First-principles data

crystal & space group & case & functional & remark & result \\
\hline
a-Ta2O5 & - & reaction Ta-O + NH3 → Ta-NH2 + H-O of one molecule with one Ta-O bond, for one 2.04 Å Ta–O bond chosen for its low-energy transition state, attacked Ta coordinated by 6 O, leaving O by 2 Ta, Ta–O–Ta angle 159° & r2SCAN+rVV10 & a learned potential made the glass; other bonds change too; includes a lasting rearrangement of the glass & zero-point contribution to the precursor-state energy (referenced to the gas-phase molecule and pristine glass) 0.17 eV \\
Si & Fd-3m & interstitial Pt at the intrinsic stacking fault on (111), charge 0 & HSE06 on r2SCAN geometries (VASP) & not checked against measurements & E_seg at the most favorable fault site, negative for attraction to the fault -0.373 eV \\
4H-CSi & - & defect pair of C-site Cl and a Si-site vacancy, 4H polytype, charge +1, spin 1, on the hexagonal site of Si and the quasi-cubic site of C, about Cs symmetry, nucleus: C with 4 Si at 1.88 to 1.89 Å, 2.96 Å from the atom with the most spin, mean of 2 alike & HSE06 & - & principal ¹³C hyperfine coupling constant of smallest magnitude 5.52 MHz; middle principal component of the carbon-13 HFC tensor (ordered by magnitude) 5.59 MHz; largest-magnitude principal value of the ¹³C hyperfine tensor 10.5 MHz; core contribution to A_iso(¹³C) -1.57 MHz \\
gaseous RuCpEt(CO)2⁻ & - & doublet, anion of: dicarbonyl(cyclopentadienyl)(ethyl)ruthenium & ωB97X-D3(BJ) & - & Hirshfeld partial charge on ruthenium 0.31 e; Cp ligand charge (Hirshfeld) -0.41 e; Hirshfeld charge on the ethyl group -0.29 e; lowest Hirshfeld charge on any carbonyl ligand -0.37 e; max. signed Hirshfeld charge on one CO ligand -0.25 e; Hirshfeld ρ_s(Ru) 0.32 \\
non-crystalline Al2O3 with 7.2 surface OH groups per square nanometer & - & reaction C3H7Cl2OSi* + H* → C3H8Cl2OSi at a full inhibitor layer of trichloro(propyl)silane (bound by Si(nPr)Cl3 + H* → SiC3H7Cl2* + HCl; 2.7 per nm²), slab cell with a surface area of 1.11 nm² & rev-vdW-DF2//r2SCAN+rVV10 & r2SCAN+rVV10 missed its lab check on layers' densities and losses; one patch of a glass that a learned potential made; the slab has a lower form & kinetic barrier 0.67 eV; ΔE_rxn (adsorbed products) 0.65 eV; ΔE_rxn to the separated products 1.55 eV; energy of desorption of the volatile product 0.90 eV \\
H_i in a-In-Ga-Zn-O (In:Ga:Zn = 1:1:4) & - & -1 charge, hydroxyl H on an O linked to Zn at 1.98, 1.99 Å, next O at 2.6 Å from H & r2SCAN & a learned potential made the glass; this method's wavenumbers just missed their lab check & O-H stretching mode frequency (harmonic) 3517 cm-1; O-H bond length 0.973 Å; net Bader charge of H 0.52 e \\
gaseous SbH2 & - & name: antimony dihydride & ωB97M-V without VV10//ωB97X-D3(BJ) & not checked against measurements & isotropic static electronic polarizability 6.85 Å3 \\
unsupported 4-cation-layer ZrO2 (001) slab cleaved from the tetragonal P42/nmc phase & - & hkl relative to a 3.6 Å × 3.6 Å × 5.2 Å cell, unpassivated & PBEsol on r2SCAN+rVV10 geometries & not checked against measurements & surface energy per unit area (mean of both faces) 1.34 J m-2; relative energy with the bulk monoclinic (P21/c) phase set to zero 618.4 meV per cation; energy of the parent bulk crystal relative to the bulk monoclinic (P21/c) phase 78.7 meV per cation; absolute vacuum-level difference between the two surfaces 0.00 eV \\
bare Cu(111) & - & C atom (bonded to O and Ru) of intact adsorbed tricarbonyl(1,3-cyclohexadiene)ruthenium, coverage 1.14 per nm² & RPBE ΔSCF on r2SCAN+rVV10 geometries & not checked against measurements; at best metastable, as a reacted form is lower & core-level C 1s binding-energy shift (relative to C bonded to O and Ru in gaseous Ru(chd)(CO)3, after adding the adsorbate-free surface's work function) -1.63 eV \\
TiN(111), with a full layer of O in the places of the next N, and H on one O in three & - & N atom (bonded to O, and to 3 Ti of the surface) of intact adsorbed NO, coverage 1.08 per nm² & RPBE ΔSCF on r2SCAN+rVV10 geometries & its lab check passed, but had no case like this; an idealized termination; a bond of the surface opens & binding energy of the N 1s photoemission line (zero at the Fermi level, calibrated using one measured line) 397.55 eV; nitrogen 1s core-electron binding energy shift (ΔCEBE) from the same level in the substrate 0.34 eV \\
surface step CHC(O)CHCC(C)CC* + O* → CCC(C)CCHC(C)O* + OH* on the (10-11) face of ruthenium & - & - & optB88-vdW//rev-vdW-DF2 & the same calculation in rev-vdW-DF2 missed its lab check & E_a relative to separately adsorbed reactants 1.72 eV \\
P/N co-substituted anatase TiO2 with 1 P on the Ti sublattice and 1 N on the O sublattice per 8 f.u. & - & energetically preferred among sampled configurations, mechanically free, P1 structure & r2SCAN+rVV10 & not checked against measurements & theoretical band gap E_g 2.40 eV \\